Relaxed structures from a DFT study of a Si dangling bond (backed by two Si and one O) near the interface of HfSiO4 on Si(001)

They can include metastable forms and reference structures, such as a clean host or a free molecule. Learned potentials proposed many of the starting structures, and made any amorphous part.

A reaction's end (H5Hf19O88Si123, charge +1), relaxed in r2SCAN:
235
Lattice="10.8885 0 0 0 10.8885 0 -1.2979 0.0441 32.6726" pbc="T T T"
O 9.233 1.435 0.13
O 1.199 3.945 0.053
O 3.583 6.819 0.062
Si 4.816 5.778 0.444
Si 5.624 10.252 0.448
Si 0.243 5.228 0.453
Si 8.092 2.505 0.626
Si 7.426 8.654 0.617
Si 10.339 0.355 0.68
Si 2.272 2.89 0.738
Si 2.547 7.93 0.724
Si 9.318 4.187 1.723
Si 6.473 1.244 1.763
Si 6.445 6.88 1.791
Si 3.838 9.535 1.849
Si 3.835 4.153 1.901
Si 9.184 9.573 1.872
Si 1.034 1.418 2.034
Si 1.097 6.731 2.055
Si 5.183 2.689 3.147
Si 7.881 5.493 3.082
Si 10.551 8.178 3.215
Si 2.458 10.891 3.221
Si 7.85 0.028 3.272
Si 10.571 2.85 3.279
Si 5.118 8.156 3.277
Si 2.498 5.432 3.381
Si 6.556 4.09 4.491
Si 3.798 1.388 4.57
Si 9.218 1.428 4.593
Si 9.184 6.821 4.558
Si 1.074 9.528 4.561
Si 6.495 9.537 4.615
Si 1.071 4.104 4.677
Si 3.816 6.831 4.691
Si 10.607 0.035 5.908
Si 7.871 2.771 5.946
Si 5.211 5.431 5.935
Si 5.138 0.027 5.953
Si 2.435 2.712 5.974
Si 10.568 5.491 5.952
Si 2.416 8.2 5.979
Si 7.856 8.17 5.958
Si 1.067 1.357 7.328
Si 6.511 1.394 7.293
Si 3.815 4.096 7.291
Si 9.232 4.115 7.326
Si 1.046 6.837 7.313
Si 6.523 6.8 7.339
Si 3.782 9.561 7.335
Si 9.245 9.554 7.271
Si 7.876 0.016 8.631
Si 2.437 5.467 8.631
Si 2.424 0.017 8.709
Si -0.293 2.739 8.675
Si 5.164 2.748 8.66
Si 7.884 5.457 8.711
Si -0.301 8.204 8.658
Si 5.145 8.177 8.681
Si 3.818 1.399 10.023
Si 9.208 1.369 10.016
Si 1.099 4.111 10.009
Si 3.765 6.815 10.035
Si 9.244 6.851 10.037
Si 1.056 9.524 10.048
Si 6.536 9.545 10.022
Si 6.502 4.091 10.058
Si 5.178 0.033 11.37
Si 7.841 2.697 11.408
Si 2.489 2.782 11.374
Si -0.259 5.487 11.354
Si 5.135 5.47 11.401
Si 2.414 8.166 11.422
Si 7.874 8.184 11.415
Si -0.328 10.887 11.365
Si 1.098 1.371 12.61
Si 9.237 4.119 12.644
Si 3.83 9.553 12.71
Si 6.477 1.349 12.834
Si 3.824 4.122 12.821
Si 1.062 6.8 12.81
Si 6.484 6.827 12.767
Si 9.22 9.552 12.79
Si -0.235 2.754 13.896
Si 2.445 0.047 13.988
Si 7.85 5.396 14.04
Si -0.336 8.161 14.149
Si 5.155 8.242 14.148
Si 5.149 2.742 14.23
Si 2.464 5.48 14.195
Si 7.826 10.847 14.199
Si 9.29 1.457 15.252
Si 1.049 4.027 15.387
Si 9.082 6.817 15.438
Si 1.165 9.539 15.366
Si 3.668 1.38 15.505
Si 6.596 4.066 15.572
Si 3.841 6.871 15.564
Si 6.508 9.487 15.699
Si -0.087 0.232 16.489
Si -0.503 5.275 16.558
Si 5.614 5.865 16.712
Si 8.356 2.958 16.781
Si 2.72 8.534 16.839
Si 4.885 10.791 16.837
Si 2.015 2.46 16.869
Si 7.312 7.529 16.894
O 9.363 4.184 17.248
O 0.899 1.278 17.345
O 3.821 9.657 17.558
H 10.027 10.377 17.559
O 0.352 6.115 17.661
O 5.343 0.829 18.123
O 8.229 2.028 18.101
H 5.249 5.505 18.104
O 2.012 8.251 18.298
O 2.363 3.021 18.357
O 7.621 7.506 18.513
H -0.553 10.864 18.783
Hf 0.602 7.071 19.298
Si 4.786 1.006 19.624
O 3.137 0.695 19.652
O -0.475 0.22 19.756
O 9.918 8.446 19.799
Hf 3.179 9.432 19.902
Hf 8.726 1.772 19.99
Hf 1.633 2.243 20.046
O 9.814 5.831 20.013
O 4.145 7.757 20.054
O -0.161 3.187 20.184
O 7.42 0.417 20.302
O 5.108 2.454 20.25
O 4.45 5.083 20.265
O 2.008 6.169 20.258
Hf 8.205 7.232 20.378
O 1.267 9.14 20.434
O 8.273 3.662 20.48
O 5.162 10.524 20.479
Si -0.25 9.649 20.62
Si 3.559 6.377 20.713
Si 9.699 4.361 20.753
Si 4.339 3.67 21.036
O 2.763 3.309 21.138
O 7.595 8.981 21.252
Si 6.59 10.343 21.455
O 7.036 6.207 21.69
O 1.361 0.953 21.828
O 9.316 1.627 22.083
O 3.168 9.782 22.058
O -0.666 9.894 22.126
O 9.949 4.706 22.322
O 3.616 6.6 22.29
O 9.295 7.341 22.338
O 4.953 3.892 22.537
O 5.733 9.237 22.599
Si 2.65 0.319 22.693
O 6.911 0.551 22.669
O 3.797 1.404 22.89
Si 8.017 1.653 23.132
Si 9.668 6.031 23.235
Hf 7.347 8 23.202
Hf 4.128 8.196 23.342
Hf -0.185 0.41 23.356
O 7.375 3.108 23.383
Hf 6.57 5.028 23.408
O 5.735 6.973 23.919
O 2.088 8.005 24.024
O 1.832 0.05 24.082
O 8.268 5.915 24.087
Hf 4.538 2.689 24.231
O 0.066 6.187 24.167
O 8.921 1.005 24.356
O 7.851 9.157 24.643
Si 1.35 6.831 24.887
O 5.629 1.291 25.02
O -0.234 10.034 24.961
O 5.612 4.369 25.185
O 2.449 5.679 25.223
O 3.981 9.236 25.161
O 2.972 3.122 25.338
Hf 1.759 9.441 25.742
Hf 8.86 10.319 25.82
Si 2.507 4.404 26.225
O 0.955 7.695 26.197
Si 5.898 1.089 26.585
Si 4.528 9.262 26.696
O 7.444 0.692 26.902
O -1.059 1.176 26.944
O 1.045 4.303 26.938
O 5.642 8.144 27.057
O 5.075 10.713 27.105
O 1.205 10.652 27.207
O 5.603 2.485 27.301
Hf 5.695 4.416 27.262
O 8.973 9.153 27.4
O 3.572 4.612 27.456
O 3.143 9.101 27.501
O 7.615 4.713 27.747
Si 0.206 0.79 27.821
O 1.127 2.03 28.394
Si 5.792 7.651 28.625
Hf 8.402 1.108 28.68
O 5.174 6.147 28.659
Hf 0.59 4.106 28.79
O 9.561 3.207 28.891
Si 8.467 8.888 28.908
O 3.534 0.857 29.05
Si 8.64 4.601 28.998
O 7.375 7.678 28.999
O -0.931 5.613 29.063
O -0.593 0.307 29.179
O 7.833 10.272 29.448
O 5.248 3.815 29.529
Si 2.309 1.706 29.575
O 1.614 5.725 29.646
O 4.898 8.584 29.571
Hf 3.663 5.054 29.721
Hf 3.344 9.796 29.68
O 7.159 2.078 29.775
O -1.091 8.515 29.822
O 2.403 3.316 29.898
O 1.614 8.785 29.923
O 7.716 4.551 30.338
Si 6.537 3.402 30.431
Hf 0.173 7.026 30.411
O 1.577 0.673 30.599
Hf 0.191 10.108 30.744
O 3.976 5.385 31.6
O 3.846 10.272 31.565
O -0.959 6.107 31.722
H 6.547 8.293 31.918
O 6.091 3.188 31.958
O -1.057 10.803 32.032
O 0.398 8.435 32.059
H 1.682 2.232 32.322

A reaction's end (H5Hf19O88Si123, charge +1), relaxed in r2SCAN:
235
Lattice="10.8885 0 0 0 10.8885 0 -1.2979 0.0441 32.6726" pbc="T T T"
O 1.181 3.924 0.049
O 9.221 1.414 0.127
O 3.57 6.799 0.059
Si 0.235 5.216 0.441
Si 4.807 5.762 0.437
Si 5.617 10.238 0.45
Si 8.086 2.49 0.621
Si 7.413 8.633 0.614
Si 10.331 0.336 0.672
Si 2.255 2.871 0.732
Si 2.539 7.915 0.723
Si 9.309 4.172 1.716
Si 6.463 1.229 1.757
Si 6.43 6.861 1.79
Si 3.828 9.518 1.848
Si 3.82 4.134 1.89
Si 9.172 9.554 1.863
Si 1.019 1.4 2.031
Si 1.085 6.714 2.049
Si 5.163 2.668 3.138
Si 7.864 5.47 3.075
Si 10.533 8.154 3.206
Si 2.44 10.868 3.216
Si 7.835 0.007 3.263
Si 10.554 2.831 3.273
Si 5.102 8.135 3.274
Si 2.48 5.409 3.372
Si 6.535 4.067 4.482
Si 3.778 1.366 4.562
Si 9.198 1.407 4.583
Si 9.164 6.799 4.55
Si 1.053 9.505 4.551
Si 6.477 9.517 4.608
Si 1.052 4.083 4.67
Si 3.795 6.808 4.683
Si 10.581 0.009 5.895
Si 7.846 2.746 5.935
Si 5.186 5.405 5.924
Si 10.544 5.467 5.944
Si 7.833 8.146 5.95
Si 5.114 10.892 5.944
Si 2.411 2.687 5.967
Si 2.391 8.175 5.969
Si 1.037 1.327 7.315
Si 6.485 1.371 7.284
Si 3.789 4.072 7.28
Si 9.205 4.09 7.315
Si 1.021 6.813 7.303
Si 6.497 6.775 7.328
Si 3.755 9.536 7.324
Si 9.219 9.53 7.262
Si 5.134 2.723 8.649
Si 2.407 5.439 8.619
Si -0.33 8.177 8.646
Si 7.845 10.877 8.619
Si -0.327 2.706 8.661
Si 7.853 5.428 8.699
Si 5.114 8.149 8.669
Si 2.389 10.875 8.695
Si 9.169 1.342 10.007
Si 3.778 1.373 10.003
Si 1.067 4.076 9.988
Si 6.467 4.067 10.049
Si 3.735 6.787 10.025
Si 9.214 6.822 10.02
Si 1.024 9.493 10.041
Si 6.502 9.518 10.007
Si -0.297 5.443 11.33
Si 5.13 10.891 11.345
Si 7.796 2.668 11.401
Si 2.455 2.755 11.36
Si 5.101 5.445 11.395
Si 2.378 8.127 11.414
Si 7.84 8.152 11.395
Si -0.366 10.858 11.351
Si 1.06 1.347 12.591
Si 9.194 4.093 12.633
Si 3.796 9.521 12.694
Si 6.409 1.324 12.813
Si 3.786 4.095 12.813
Si 1.027 6.737 12.788
Si 6.455 6.801 12.759
Si 9.18 9.519 12.77
Si -0.282 2.722 13.877
Si 7.813 5.367 14.04
Si 2.393 10.896 13.961
Si -0.379 8.094 14.104
Si 5.127 8.22 14.134
Si 5.097 2.722 14.235
Si 2.431 5.438 14.204
Si 7.758 10.817 14.155
Si 9.202 1.439 15.199
Si 1.131 9.458 15.303
Si 0.98 3.993 15.393
Si 9.047 6.79 15.435
Si 3.606 1.332 15.492
Si 6.558 4.044 15.579
Si 3.822 6.851 15.553
Si 6.471 9.473 15.689
Si -0.336 10.874 16.352
Si -0.537 5.273 16.588
Si 5.595 5.858 16.717
Si 1.923 2.384 16.847
Si 8.322 2.932 16.789
Si 2.706 8.518 16.824
Si 4.859 10.789 16.835
Si 7.294 7.53 16.904
O 9.33 4.162 17.244
O 0.725 1.065 17.266
O 3.791 9.66 17.54
H 9.823 10.195 17.454
O 0.309 6.118 17.687
O 5.309 0.843 18.111
O 8.236 1.996 18.095
H 5.213 5.496 18.103
H 0.467 0.907 18.223
O 2.014 8.22 18.269
O 2.127 2.822 18.38
O 7.621 7.539 18.513
Hf 0.589 7.137 19.302
Si 4.786 1.046 19.627
O -0.228 0.481 19.711
O 3.15 0.718 19.7
O 9.945 8.588 19.729
Hf 3.212 9.47 19.918
Hf 8.853 1.749 19.968
O 9.81 5.905 20.034
O 4.163 7.783 20.052
Hf 1.583 2.236 20.231
O 5.12 2.504 20.221
O -0.102 3.306 20.246
O 7.541 0.407 20.306
O 4.441 5.118 20.253
O 1.996 6.24 20.276
O 8.316 3.651 20.433
Hf 8.25 7.326 20.383
O 1.303 9.246 20.36
Si -0.195 9.868 20.454
O 5.222 10.588 20.483
Si 3.556 6.414 20.714
Si 9.685 4.422 20.764
Si 4.368 3.711 21.039
O 2.801 3.347 21.184
O 7.617 9.024 21.282
Si 6.64 10.4 21.46
O 7.094 6.251 21.682
O 1.416 1.001 21.944
O -0.624 9.989 21.996
O 9.368 1.686 22.099
O 3.194 9.802 22.071
O 9.897 4.766 22.336
O 3.639 6.625 22.291
O 9.33 7.421 22.359
O 5.013 3.921 22.527
O 5.756 9.288 22.614
O 6.938 0.629 22.652
Si 2.707 0.323 22.765
O 3.857 1.405 22.927
Si 8.066 1.704 23.132
Si 9.681 6.099 23.246
Hf 7.371 8.045 23.214
Hf -0.167 0.388 23.344
Hf 4.162 8.218 23.344
O 7.426 3.157 23.408
Hf 6.618 5.071 23.399
O 5.758 6.998 23.909
O 2.122 8.01 24.036
O 8.284 6.003 24.108
O 1.874 10.919 24.134
Hf 4.607 2.719 24.233
O 0.095 6.203 24.162
O 8.949 1.011 24.351
O 7.834 9.203 24.666
Si 1.383 6.829 24.888
O -0.224 10 24.94
O 5.69 1.316 25.02
O 5.654 4.407 25.186
O 2.475 5.669 25.212
O 4.009 9.241 25.17
O 3.031 3.125 25.34
Hf 1.785 9.43 25.756
Hf 8.889 10.336 25.823
Si 2.541 4.4 26.219
O 0.993 7.678 26.21
Si 5.929 1.109 26.587
Si 4.56 9.279 26.7
O 7.47 0.706 26.917
O -1.035 1.181 26.948
O 1.076 4.29 26.93
O 5.673 8.164 27.069
O 5.095 10.736 27.098
O 1.204 10.624 27.224
O 5.624 2.506 27.298
Hf 5.722 4.436 27.255
O 8.99 9.164 27.404
O 3.595 4.623 27.457
O 3.176 9.112 27.511
Si 0.223 0.784 27.828
O 7.64 4.721 27.753
O 1.152 2.023 28.39
Si 5.813 7.66 28.633
Hf 8.422 1.111 28.689
O 5.194 6.157 28.66
Hf 0.612 4.102 28.781
O 9.582 3.207 28.897
Si 8.486 8.893 28.909
Si 8.661 4.601 29.005
O 7.397 7.682 29.009
O 3.558 0.854 29.057
O -0.909 5.612 29.063
O -0.578 0.313 29.189
O 5.267 3.824 29.53
O 7.853 10.274 29.458
Si 2.329 1.702 29.575
O 1.631 5.722 29.639
O 4.917 8.588 29.584
Hf 3.681 5.055 29.711
Hf 3.355 9.792 29.678
O 7.173 2.079 29.78
O -1.071 8.514 29.819
O 2.421 3.314 29.896
O 1.627 8.776 29.929
O 7.736 4.548 30.345
Si 6.552 3.404 30.432
Hf 0.188 7.02 30.405
O 1.595 0.666 30.596
Hf 0.205 10.103 30.744
O 3.979 5.38 31.597
O 3.844 10.263 31.569
O -0.95 6.1 31.715
H 6.531 8.271 31.916
O 6.094 3.185 31.956
O -1.052 10.794 32.029
O 0.398 8.429 32.06
H 1.662 2.21 32.315

A reaction's end (H5Hf19O88Si123, charge +1), relaxed in r2SCAN:
235
Lattice="10.8885 0 0 0 10.8885 0 -1.2979 0.0441 32.6726" pbc="T T T"
O 9.237 1.431 0.132
O 1.199 3.94 0.059
O 3.585 6.815 0.064
Si 4.82 5.776 0.437
Si 0.247 5.228 0.451
Si 5.627 10.25 0.451
Si 8.097 2.505 0.624
Si 7.428 8.652 0.621
Si 10.344 0.352 0.679
Si 2.273 2.887 0.742
Si 2.549 7.928 0.724
Si 9.32 4.186 1.724
Si 6.476 1.244 1.763
Si 6.445 6.877 1.792
Si 3.837 4.152 1.899
Si 3.839 9.533 1.853
Si 9.186 9.572 1.875
Si 1.034 1.416 2.039
Si 1.098 6.73 2.056
Si 5.182 2.688 3.148
Si 7.881 5.49 3.084
Si 10.551 8.175 3.218
Si 2.458 10.887 3.225
Si 7.851 0.028 3.274
Si 10.57 2.848 3.283
Si 5.118 8.153 3.28
Si 2.498 5.43 3.381
Si 6.554 4.089 4.494
Si 3.797 1.387 4.573
Si 9.216 1.427 4.598
Si 9.182 6.819 4.561
Si 1.072 9.527 4.565
Si 6.494 9.536 4.617
Si 1.07 4.103 4.68
Si 3.813 6.829 4.694
Si 10.603 0.033 5.913
Si 7.866 2.77 5.95
Si 5.207 5.428 5.939
Si 5.136 0.025 5.957
Si 2.432 2.71 5.978
Si 10.565 5.489 5.957
Si 2.413 8.198 5.983
Si 7.854 8.169 5.961
Si 1.063 1.356 7.334
Si 6.505 1.395 7.298
Si 3.81 4.094 7.295
Si 9.227 4.113 7.332
Si 1.041 6.837 7.317
Si 6.519 6.799 7.343
Si 3.778 9.56 7.34
Si 9.24 9.553 7.277
Si 7.87 0.016 8.634
Si 2.43 5.465 8.634
Si 2.418 0.014 8.715
Si -0.3 2.735 8.682
Si 5.155 2.746 8.667
Si 7.878 5.456 8.717
Si -0.306 8.203 8.665
Si 5.139 8.175 8.687
Si 3.806 1.399 10.032
Si 9.203 1.362 10.026
Si 1.089 4.112 10.014
Si 3.755 6.814 10.04
Si 9.24 6.849 10.043
Si 6.528 9.55 10.025
Si 6.493 4.09 10.063
Si 1.049 9.523 10.058
Si 5.166 0.03 11.377
Si 7.834 2.696 11.412
Si 2.467 2.778 11.382
Si -0.265 5.486 11.367
Si 5.121 5.466 11.405
Si 2.403 8.161 11.431
Si 7.873 8.193 11.412
Si -0.333 10.883 11.383
Si 1.08 1.375 12.637
Si 9.232 4.11 12.653
Si 6.475 6.84 12.75
Si 3.811 9.555 12.717
Si 6.473 1.347 12.836
Si 3.799 4.121 12.823
Si 1.052 6.8 12.828
Si 9.22 9.539 12.811
Si -0.255 2.754 13.936
Si 2.424 0.039 14.007
Si 7.848 5.42 14.016
Si 5.147 8.241 14.136
Si 5.122 2.732 14.217
Si 2.444 5.473 14.213
Si -0.338 8.15 14.189
Si 7.826 10.85 14.204
Si 9.295 1.428 15.301
Si 1.034 4.024 15.427
Si 1.136 9.562 15.408
Si 3.653 1.377 15.514
Si 6.547 4.116 15.511
Si 9.073 6.786 15.467
Si 3.837 6.875 15.553
Si 6.51 9.479 15.682
Si -0.135 0.193 16.622
Si -0.528 5.242 16.626
Si 8.275 3.004 16.691
Si 5.6 5.883 16.724
Si 2.731 8.537 16.827
Si 4.892 10.781 16.816
Si 2.004 2.444 16.893
Si 7.308 7.536 16.903
O 9.341 4.099 17.305
O 0.886 1.279 17.388
O 3.847 9.653 17.548
H 9.967 10.35 17.648
O 0.302 6.119 17.71
H 7.056 1.582 18.05
O 5.421 0.828 18.111
O 7.894 2.096 18.086
H 5.236 5.478 18.104
O 2.063 8.204 18.284
O 2.377 2.988 18.373
O 7.618 7.545 18.515
Hf 0.586 7.16 19.313
O 3.167 0.654 19.597
Si 4.787 1.007 19.613
O -0.314 0.459 19.845
O 9.925 8.568 19.771
Hf 3.201 9.416 19.899
Hf 1.544 2.112 19.995
O 9.81 5.898 20.012
Hf 8.897 1.73 20.059
O 4.156 7.735 20.078
O 5.109 2.458 20.215
O -0.104 3.265 20.166
O 7.516 0.431 20.281
O 4.347 5.052 20.25
O 1.951 6.254 20.332
O 1.28 9.23 20.349
O 8.344 3.643 20.401
Hf 8.238 7.302 20.379
Si -0.222 9.841 20.517
O 5.217 10.545 20.461
Si 9.723 4.409 20.721
Si 3.525 6.373 20.738
Si 4.268 3.631 21.016
O 2.727 3.177 21.099
O 7.621 9.021 21.268
Si 6.623 10.369 21.447
O 7.048 6.241 21.659
O 1.399 0.951 21.889
O 3.187 9.772 22.047
O 9.312 1.669 22.084
O -0.625 9.92 22.073
O 9.936 4.734 22.299
O 3.643 6.577 22.315
O 9.302 7.373 22.348
O 4.926 3.882 22.504
O 6.92 0.592 22.638
O 5.749 9.259 22.596
Si 2.682 0.303 22.721
O 3.849 1.363 22.916
Si 8.017 1.682 23.142
Si 9.663 6.048 23.227
Hf 7.36 8.023 23.207
Hf -0.154 0.378 23.349
Hf 4.141 8.201 23.331
O 7.37 3.136 23.369
Hf 6.551 5.058 23.358
O 5.749 6.988 23.911
O 2.099 7.995 24.02
O 8.254 5.927 24.063
O 1.866 10.899 24.106
Hf 4.57 2.694 24.217
O 0.059 6.189 24.167
O 8.934 1.008 24.34
O 7.844 9.18 24.653
Si 1.358 6.817 24.876
O 5.701 1.321 25.004
O -0.224 10.015 24.956
O 5.62 4.393 25.164
O 2.45 5.656 25.2
O 3.996 9.216 25.16
O 3.003 3.108 25.336
Hf 1.776 9.421 25.749
Hf 8.877 10.329 25.82
Si 2.524 4.39 26.212
O 0.979 7.672 26.199
Si 5.923 1.107 26.572
Si 4.55 9.273 26.691
O 7.46 0.694 26.913
O -1.043 1.173 26.943
O 1.064 4.286 26.931
O 5.673 8.17 27.065
O 5.073 10.74 27.068
Hf 5.71 4.432 27.234
O 1.206 10.626 27.216
O 5.621 2.502 27.289
O 3.587 4.616 27.444
O 8.984 9.158 27.4
O 3.17 9.105 27.506
O 7.628 4.72 27.739
Si 0.219 0.78 27.822
O 1.144 2.02 28.388
O 5.186 6.154 28.645
Si 5.809 7.657 28.627
Hf 8.416 1.109 28.685
Hf 0.603 4.1 28.782
O 9.571 3.206 28.885
Si 8.481 8.89 28.907
Si 8.651 4.602 28.991
O 7.392 7.678 29.005
O 3.551 0.85 29.053
O -0.918 5.611 29.059
O -0.582 0.308 29.183
O 5.259 3.82 29.528
O 7.848 10.271 29.453
Si 2.324 1.701 29.572
O 1.624 5.721 29.638
O 4.913 8.583 29.58
Hf 3.677 5.054 29.707
Hf 3.355 9.79 29.68
O 7.168 2.078 29.777
O -1.076 8.514 29.819
O 2.416 3.313 29.891
O 1.625 8.78 29.926
O 7.728 4.551 30.332
Si 6.547 3.404 30.427
Hf 0.184 7.022 30.405
O 1.59 0.67 30.598
Hf 0.202 10.106 30.744
O 3.979 5.388 31.592
O 3.85 10.267 31.569
O -0.949 6.105 31.72
H 6.55 8.292 31.924
O 6.102 3.192 31.956
O -1.046 10.802 32.035
O 0.403 8.433 32.059
H 1.681 2.225 32.325

A reaction's end (H5Hf19O88Si123, charge +1), relaxed in r2SCAN:
235
Lattice="10.8885 0 0 0 10.8885 0 -1.2979 0.0441 32.6726" pbc="T T T"
O 9.235 1.433 0.134
O 1.195 3.941 0.058
O 3.584 6.818 0.067
Si 0.244 5.23 0.446
Si 4.819 5.777 0.432
Si 5.622 10.251 0.446
Si 8.095 2.506 0.623
Si 7.424 8.652 0.616
Si 10.342 0.353 0.678
Si 2.27 2.887 0.738
Si 2.546 7.93 0.721
Si 9.319 4.188 1.721
Si 6.473 1.244 1.758
Si 6.443 6.878 1.788
Si 3.835 9.535 1.85
Si 3.835 4.153 1.893
Si 9.182 9.573 1.87
Si 1.031 1.417 2.037
Si 1.095 6.731 2.052
Si 5.18 2.688 3.14
Si 7.878 5.491 3.079
Si 10.547 8.175 3.21
Si 2.454 10.889 3.222
Si 7.847 0.028 3.267
Si 10.568 2.85 3.279
Si 5.115 8.154 3.274
Si 2.496 5.431 3.374
Si 6.55 4.089 4.487
Si 3.795 1.389 4.566
Si 9.212 1.427 4.59
Si 9.179 6.821 4.554
Si 1.066 9.527 4.56
Si 6.49 9.537 4.61
Si 1.068 4.106 4.673
Si 3.81 6.83 4.687
Si 5.133 0.027 5.947
Si 10.596 0.033 5.907
Si 7.863 2.77 5.942
Si 5.203 5.429 5.931
Si 10.563 5.492 5.947
Si 2.431 2.713 5.969
Si 2.409 8.198 5.975
Si 7.849 8.17 5.953
Si 1.06 1.357 7.318
Si 6.502 1.396 7.29
Si 3.807 4.097 7.29
Si 9.226 4.116 7.318
Si 1.038 6.838 7.31
Si 6.515 6.801 7.333
Si 3.774 9.563 7.327
Si 9.23 9.553 7.273
Si 7.859 0.016 8.633
Si 2.426 5.467 8.629
Si 2.414 0.019 8.697
Si -0.299 2.738 8.664
Si 5.156 2.749 8.658
Si 7.875 5.456 8.702
Si -0.311 8.204 8.655
Si 5.134 8.178 8.673
Si 3.802 1.401 10.016
Si 9.202 1.371 10.007
Si 1.089 4.105 10.004
Si 3.756 6.819 10.029
Si 9.234 6.847 10.03
Si 1.046 9.532 10.039
Si 6.511 9.546 10.024
Si 6.496 4.093 10.052
Si -0.272 5.477 11.347
Si 5.144 0.035 11.375
Si 7.837 2.696 11.399
Si 2.48 2.782 11.375
Si 5.126 5.474 11.39
Si 2.396 8.17 11.41
Si 7.861 8.182 11.403
Si -0.334 10.896 11.361
Si 1.08 1.384 12.621
Si 9.219 4.12 12.651
Si 3.788 9.553 12.724
Si 6.466 1.351 12.813
Si 3.821 4.127 12.812
Si 1.051 6.796 12.788
Si 6.47 6.832 12.757
Si 9.21 9.555 12.771
Si -0.224 2.786 13.919
Si 2.409 0.069 14.03
Si 7.83 5.402 14.039
Si -0.373 8.133 14.119
Si 5.143 8.247 14.135
Si 5.159 2.75 14.212
Si 2.46 5.495 14.176
Si 7.799 10.831 14.171
Si 9.203 1.492 15.228
Si 1.059 4.079 15.41
Si 9.061 6.813 15.438
Si 1.145 9.426 15.385
Si 3.698 1.402 15.5
Si 3.849 6.865 15.547
Si 6.59 4.074 15.576
Si 6.497 9.478 15.682
Si 0.018 0.341 16.193
Si -0.499 5.32 16.592
Si 5.606 5.864 16.723
Si 8.341 2.993 16.823
Si 4.899 10.796 16.827
Si 2.071 2.512 16.856
Si 7.3 7.535 16.9
Si 2.76 8.504 16.862
O 0.943 1.28 17.119
O 9.374 4.202 17.253
O 3.84 9.653 17.509
O 0.324 6.2 17.674
H 8.641 10.452 17.656
H 8.932 9.824 17.938
O 5.358 0.817 18.116
O 8.215 2.031 18.096
H 5.219 5.5 18.107
O 2.074 8.209 18.305
O 2.317 2.948 18.385
O 7.624 7.535 18.506
Hf 0.59 7.153 19.34
O 3.153 0.656 19.635
Si 4.789 1.005 19.618
O -0.301 0.431 19.772
O 9.921 8.563 19.753
Hf 8.854 1.712 19.969
O 9.819 5.882 20.014
Hf 3.201 9.431 19.957
Hf 1.548 2.135 20.077
O 4.164 7.744 20.08
O 5.1 2.457 20.229
O -0.102 3.265 20.18
O 7.513 0.39 20.304
O 4.377 5.059 20.258
O 1.973 6.234 20.319
O 8.33 3.631 20.431
Hf 8.24 7.287 20.384
O 1.273 9.196 20.372
Si -0.225 9.842 20.496
O 5.205 10.546 20.485
Si 9.71 4.388 20.735
Si 3.542 6.377 20.737
Si 4.29 3.64 21.029
O 2.738 3.219 21.135
O 7.605 8.992 21.277
Si 6.628 10.367 21.457
O 7.059 6.223 21.666
O 1.4 0.951 21.899
O 9.347 1.658 22.096
O 3.179 9.771 22.074
O -0.633 9.924 22.051
O 9.942 4.733 22.309
O 3.641 6.585 22.315
O 9.31 7.369 22.343
O 4.944 3.885 22.518
O 5.746 9.252 22.616
Si 2.679 0.305 22.744
O 6.925 0.586 22.657
O 3.843 1.368 22.924
Si 8.041 1.676 23.126
Si 9.673 6.048 23.229
Hf 7.362 8.011 23.212
Hf -0.177 0.381 23.335
O 7.388 3.129 23.377
Hf 6.578 5.038 23.366
Hf 4.154 8.189 23.355
O 5.753 6.972 23.919
O 2.103 7.997 24.031
O 8.266 5.935 24.072
O 1.856 10.909 24.121
Hf 4.573 2.693 24.225
O 0.066 6.191 24.173
O 8.928 0.999 24.35
O 7.844 9.165 24.661
Si 1.362 6.819 24.886
O 5.683 1.312 25.018
O -0.23 10.006 24.955
O 5.631 4.385 25.173
O 2.457 5.66 25.209
O 3.989 9.224 25.174
O 3.006 3.11 25.343
Hf 1.762 9.426 25.748
Hf 8.873 10.326 25.816
Si 2.526 4.392 26.217
O 0.978 7.672 26.208
Si 5.918 1.104 26.584
Si 4.543 9.276 26.702
O 7.455 0.689 26.918
O -1.048 1.177 26.948
O 1.064 4.289 26.934
O 5.667 8.172 27.073
O 5.068 10.739 27.09
Hf 5.713 4.43 27.236
O 1.202 10.624 27.227
O 5.625 2.501 27.302
O 8.981 9.163 27.406
O 3.587 4.615 27.452
O 3.166 9.104 27.521
O 7.63 4.723 27.744
Si 0.214 0.782 27.825
O 1.141 2.022 28.392
O 5.186 6.153 28.65
Si 5.805 7.658 28.633
Hf 8.411 1.108 28.685
Hf 0.602 4.101 28.783
O 9.572 3.211 28.89
Si 8.476 8.893 28.911
Si 8.652 4.605 28.994
O 7.388 7.68 29.012
O 3.547 0.851 29.059
O -0.918 5.616 29.062
O -0.587 0.313 29.188
O 5.258 3.82 29.535
O 7.844 10.273 29.462
Si 2.319 1.702 29.576
O 1.624 5.723 29.64
O 4.909 8.579 29.59
Hf 3.677 5.053 29.704
Hf 3.349 9.787 29.673
O 7.171 2.08 29.785
O -1.08 8.517 29.822
O 2.413 3.314 29.895
O 1.619 8.777 29.928
O 7.728 4.555 30.337
Si 6.548 3.407 30.429
Hf 0.182 7.024 30.399
O 1.585 0.672 30.602
Hf 0.198 10.107 30.741
O 3.979 5.39 31.592
O 3.844 10.267 31.568
O -0.951 6.108 31.719
H 6.548 8.291 31.919
O 6.101 3.197 31.959
O -1.046 10.801 32.039
O 0.4 8.434 32.06
H 1.676 2.224 32.322
